Simulation summary

At the r2SCAN+rVV10 level, Pb(111) on LaGaO3(120) (orthorhombic perovskite structure) shows a spacing of 2.06 Å.
At the r2SCAN+rVV10 with HSE06 band edges level, a P3̄m1 hafnium disulfide (0001)/P6₃/mmc sodium phosphide (0001) stack shows a valence offset (film less substrate) of -1.49 eV and a conduction offset (film less substrate) of -0.80 eV.
According to r2SCAN meta-GGA, Y3Si5 on ZnSe(001) has an interface energy of -0.85 J/m².
At the r2SCAN+rVV10 level, a Fm3̄m zirconia(110)/Im3̄m molybdenum(110) stack (remark: this method missed its lab check) shows a static permittivity of the film's bulk crystal along the normal of 37.8 and an electronic permittivity of the film's bulk crystal along the normal of 5.33.
According to r2SCAN+rVV10 with HSE06 band edges, monolayer PtS2 on Tl(10-10) (remark: this method failed a lab check: a barrier's change between two contacts, against spectra) has an electron barrier of 0.696 eV and a hole barrier of 1.955 eV.
According to HSE06 + spin-orbit coupling, Ga₀.₃₇₅Al₀.₆₂₅Sb/aluminum antimonide, coherently strained to (001)-oriented InAs has an electron barrier from the first layer into the second of -0.036 eV, a hole barrier from the first layer into the second of 0.174 eV, a theoretical first layer's gap of 1.282 eV and a theoretical second layer's gap of 1.419 eV.
At the r2SCAN+rVV10 with HSE06 band edges level, monolayer TiS3 on NbC(100) (remark: the sheet didn't stay whole; this method failed a lab check: a barrier's change between two contacts, against spectra) shows an electron barrier of 0.107 eV and a hole barrier of 1.008 eV.
At the r2SCAN meta-GGA level, a largely disordered CrZr/a-HfO₂ gate stack, interfacial oxygen 4.5 nm⁻² (remark: a learned potential made the glass) shows a work function of the parted electrode of 3.661 eV.
At the r2SCAN with HSE06 band edges level, a Ru₃Ta/a-ZrO₂ gate stack (remark: a learned potential made the glass; doubtful) shows a hole barrier of 3.611 eV.
According to r2SCAN meta-GGA, a largely disordered Y₃Ir/a-Al₂O₃ gate stack (remark: a learned potential made the glass; this method failed its lab check) has an effective work function of 3.333 eV.
According to r2SCAN+rVV10 with HSE06 band edges, a P31c silicon nitride (101̄0)/Cmc2₁ Ca₃Ti₂O₇(100) stack has a valence offset (film less substrate) of 1.57 eV and a conduction offset (film less substrate) of 3.68 eV.
At the r2SCAN meta-GGA level, the silicon(001)/α-FeSi₂ interface, with S segregated at the interface shows an interface energy of 1.02 J/m².
At the r2SCAN meta-GGA level, Ni3B on AlGaSb2(110) shows an interface energy of 0.74 J/m².
According to r2SCAN meta-GGA, the silicon(111)/Hf₅Si₃ interface, with Ge segregated at the interface has an interface energy of 1.08 J/m².
According to r2SCAN+rVV10, a Pnma chrome carbide (001)/Pm3̄m LaMg(100) stack has a work of separation of 2.73 J/m², a shortest distance across of 2.57 Å and a contact potential of 2.18 eV.
According to r2SCAN+rVV10 with HSE06 band edges, I4/mmm MoSi2(001) on Fm-3m BaTe(100) (remark: this method failed a lab check: a barrier's change between two metals on one substrate) has an electron barrier of 0.80 eV and a hole barrier of 1.25 eV.
At the r2SCAN meta-GGA level, B in place of Ge at the interface of NiGe(001) on Ge(001) (1.03×10¹⁴ per cm²) (remark: another sort of site lies lower; the contact is strongly strained; an idealized interface; this method failed its lab check) shows an energy relative to the main interface site (in place of Ge, in the interior of Ge) of 0.42 eV, an energy relative to the main interface site (in place of Ge, in the seventh atomic layer of Ge) of 0.38 eV, an energy relative to the main interface site (in place of Ge, in the third atomic layer of Ge) of 0.17 eV, an energy relative to the main interface site (in place of Ge, in the second atomic layer of Ge) of 0.18 eV, an energy relative to the main interface site (as an interstitial, in the interface) of -0.16 eV and an energy relative to the main interface site (in place of Ge, in the first atomic layer of Ge) of 0.24 eV.
According to r2SCAN+rVV10, a Pm3̄m Pd₃Sn(110)/F4̄3m cadmium sulfide (110) stack (remark: this method failed a lab check: work of separation) has a work of separation of 1.50 J/m².
According to r2SCAN+rVV10, P42/mnm MoO2(101) on F-43m AlSb(110) has a shortest distance across of 1.76 Å and an interface dipole of -1.06 eV.
According to r2SCAN+rVV10 with HSE06 band edges, the Cmcm zirconium monosilicide (001)/Pnma dicalcium silicide (001) interface (remark: this method failed a lab check: a barrier's change between two metals on one substrate) has an electron barrier of 0.43 eV and a hole barrier of 0.24 eV.
According to r2SCAN+rVV10, a Fm3̄m niobium nitride (100)/P6₃mc gallium nitride (101̄0) stack has a shortest distance across of 2.09 Å and an interface dipole of -1.40 eV.
According to r2SCAN with hybrid band edges, the a-Mg₀.₆P₀.₄O₁.₆/silicon interface (remark: a learned potential made the glass; this method failed its lab check) has an electron barrier of 3.05 eV and a hole barrier of 4.231 eV.
According to HSE06 + spin-orbit coupling, germanium/Si₀.₁₈₇₅Ge₀.₇₈₁₂₅Sn₀.₀₃₁₂₅, coherently strained to (110)-oriented Ge has an electron barrier from the first layer into the second of 0.012 eV, a hole barrier from the first layer into the second of 0.103 eV, a theoretical first layer's gap of 0.716 eV and a theoretical second layer's gap of 0.831 eV.
At the r2SCAN+rVV10 level, a lithium(110) coating on dimolybdenum carbide (111) shows a work of separation of 2.49 J/m², a work of adhesion (at most twice the metal's surface energy) of 1.10 J/m², a contact angle of 0 degrees and a spacing of 1.27 Å.
According to r2SCAN+rVV10 with HSE06 band edges, a Pnma lanthanum yttrium oxide (110)/C2/m nickel phosphorus trisulfide (001) stack has a valence offset (film less substrate) of 0.95 eV and a conduction offset (film less substrate) of 4.31 eV.
According to r2SCAN+rVV10, a Fm3̄m terbium arsenide (100)/R3̄m bismuth selenide (0001) stack has a shortest distance across of 3.10 Å and an interface dipole of -0.72 eV.
According to r2SCAN+rVV10 with HSE06 band edges, a R3m molybdenum disulfide (0001)/F4̄3m boron phosphide (111)B stack has a valence offset (film less substrate) of -0.45 eV and a conduction offset (film less substrate) of -0.99 eV.
At the r2SCAN+rVV10 with HSE06 band edges level, 1L molybdenum diselenide on a vanadium(110) electrode (remark: this method failed a lab check: a barrier's change between two contacts, against spectra) shows an electron barrier of 0.847 eV and a hole barrier of 0.958 eV.
At the r2SCAN+rVV10 level, monolayer α-In2Se3 (octahedral In down) on PdBi2 shows a unrelaxed work of separation of 0.484 J/m², a spacing of 3.053 Å, a work function of the contact of 3.774 eV and a change of vacuum level on adding the sheet of 0.049 eV.
According to r2SCAN meta-GGA, the silicon(110)/platinum silicide interface, with B segregated at the interface has an interface energy of 0.93 J/m².
At the r2SCAN meta-GGA level, the 6H-SiC(0001)/niobium digermanide interface shows an interface energy of 2.39 J/m².
According to r2SCAN+rVV10 with HSE06 band edges, a Cmc2₁ rubidium trisulfide (110)/Fd3̄m silicon(111) stack has a valence offset (film less substrate) of -0.78 eV and a conduction offset (film less substrate) of 0.50 eV.